DFT results

[r2SCAN] cadmium(II) selenide [P6_3mc], deformation-type intrinsic stacking fault (I2) on (0001), spacing between periodic images d = 50 Å (remark: not checked against measurements): calculated energy gap E_g of the pristine crystal (no fault) = 1.111 eV
[r²SCAN+rVV10] methylated amorphous SiO2 (a model of SiOCH), with 2.8 Si-CH3 and 1.4 OH per nm², reaction Si(nBu)(OH)3 → C4H11O3Si* + H* (by O-H scission, opening one of the surface's Si-O bonds; Si(nBu)(OH)3 = butyltrihydroxysilane), 1.45 nm² cell (remark: one patch of a glass that a learned potential made; the slab may have a lower form): d_TS(H–O) of the bond formed in the reaction = 1.25 Å, d_TS(O–Si) of the bond formed in the reaction = 1.75 Å, O–H separation at the saddle point for the bond that breaks = 1.16 Å, O–Si separation at the saddle point for the bond that breaks = 1.87 Å, TS imaginary frequency (lower bound) = 960 1/cm, zero-point correction to the activation energy measured from the separated reactants = -0.02 eV
[r²SCAN-D4//ωB97X-D3(BJ)] gas-phase reaction Hf(CH3O)(MeCp)2(CH3) + SiH3NHSiH3 → Hf(N(SiH3)2)(CH3O)(MeCp)(CH3) + MeCpH, second reactant: a molecular model of an imide bridge; surface modeled: silicon nitride; MeCpH: 1-methylcyclopentadiene (remark: not checked against measurements): ΔH_r(T = 298 K) = 35.5 kJ/mol
[harmonic transition-state theory on rev-vdW-DF2] CCCHCO* → CHCC* + CO* on Ru(10-11) (remark: this method missed its lab check on barriers): log10 k_f(200 °C) in s⁻¹ = 8.4, log10 k_f(300 °C) in s⁻¹ = 9.4, log10 k_f(400 °C) in s⁻¹ = 10.1, base-10 logarithm of the per-site reverse rate constant in s⁻¹ at 300 °C and unit coverages = 0.8
[HSE06 (relaxed in HSE06) + transition-state theory with r²SCAN prefactors] interstitial H2 in an amorphous In–Ga–Zn oxide with atomic ratio In:Ga:Zn = 5:1:6, mean over sites beside voids (remark: a learned potential made the glass; not checked against measurements): decimal logarithm of the per-second rate of the lowest-barrier step from H2 to a metal-bonded H plus a hydroxyl group at 100 °C, charge 0 = 7.4, decimal logarithm of the per-second rate of the lowest-barrier step from H2 to a metal-bonded H plus a hydroxyl group at 250 °C, charge 0 = 8.8, decimal logarithm of the per-second rate of the lowest-barrier step from H2 to a metal-bonded H plus a hydroxyl group at 400 °C, charge 0 = 9.5
[HSE06] hydrogen interstitial near the heterointerface of an amorphous SiO2 film on amorphous InGaZnO4, depth of 5.7 Å in amorphous SiO2 from interface 1, 1 O neighbor(s) in charge state +1, 1 Si neighbor(s) in charge state -1 (remark: one site in one model; one charge is only metastable; includes a wider rearrangement of the stack; its depth differs with its charge; this method missed its lab check): ε(+1/-1) − E_VBM, a-InGaZnO4 = 3.50 eV, trap level (+1/-1) below E_C of a-InGaZnO4 = -0.88 eV, ε(+1/-1) − E_VBM, a-SiO2 = 4.26 eV, trap level (+1/-1) below E_C of a-SiO2 = 3.21 eV
[transition-state theory on rev-vdW-DF2//r²SCAN+rVV10] amorphous HfO2 surface bearing 6.7 OH groups per nm², reaction O-H* + HfCl4 → O-HfCl3* + HCl at a full inhibitor layer of CF3COOH (bound by CF3COOH + OH* → C2O2F3* + H2O; 4.2 per nm²), less one molecule per cell,, 1.19 nm² slab cell, gas phase at 10 Pa (remark: not checked against measurements; from a constrained structure, not a true saddle; one patch of a glass that a learned potential made; the products lie above the transition state; with estimated vibrations): Arrhenius activation energy E_a with the adsorbed state as initial state, T = 250 °C = 0.64 eV, log10 of the rate constant from the adsorbed state in s⁻¹ at 250 °C = 7.0, log10 of the reaction probability at 250 °C = -7.4
[B2GP-PLYP-D3(BJ)//ωB97X-D3(BJ)] gaseous MoBr2(CO)3, name: dibromotricarbonylmolybdenum (remark: not checked against measurements; a ground state's spin is unsure): ionisation energy (vertical) = 8.66 eV, adiabatic IE = 8.21 eV, electron affinity (vertical) = 2.50 eV, adiabatic EA = 3.33 eV
[r²SCAN on r²SCAN+rVV10 geometries] pristine rhodium (111) substrate, C atom (in CO; bonded to O, and to 3 Rh of the surface) of the adsorbed product of the step W(CO)5* → W(CO)4* + CO* (earlier: W(CO)6 dissociates at its bond to CO), coverage 1.01 × 10¹⁴ cm⁻² (remark: the product may have lower forms): ground-state partial charge on C from Bader analysis = 0.77 e, final-state partial charge on C from Bader analysis, including the charge of the core hole = 0.07 e, Bader electron gain ΔN of the adsorbate in response to core ionization (overestimates the transferred charge) = 1.16
[LAK on r²SCAN geometries] amorphous In-Ga-Zn oxide (In:Ga:Zn = 1:2:1), O atom (bonded to 1 In, 1 Ga and 2 Zn; 2.28 Å from the defect) at an O vacancy holding two H (charge +2; as one H on metal and a hydroxyl; the missing O was bonded to 1 Ga and 3 Zn; nearest metals Zn at 1.8 Å, Zn at 1.9 Å, Zn at 2.1 Å, Ga at 2.4 Å and In at 3.4 Å) (remark: such values missed their lab check; a learned potential made the glass): ¹⁷O quadrupole coupling constant (C_Q) = -2.35 MHz
[ωB97M-V/SMD//B3LYP-D4 with no outer waters] the aqueous conversion of [Mn(C2O4)(H2O)4] (octahedral, sextet, ligand bound by 2 carboxyl O) to [Mn(C2O4)(H2O)3] (trigonal bipyramidal, sextet, ligand bound by 2 carboxyl O), balanced by liquid water; ligand, in any protonation state: oxalate (remark: not checked against measurements): Gibbs energy change under standard-state conditions at 25 °C = 13.1 kJ/mol
[DD-PBE0] a-In2O3 with interstitial H, mean of the samples (remark: a learned potential made the glass; not checked against measurements; some of its traps are shallow in r2SCAN, and may ionise in a larger cell): thermodynamic (+1/-1) level measured downwards from the conduction band minimum, with the site optimized separately for each charge state = -0.70 eV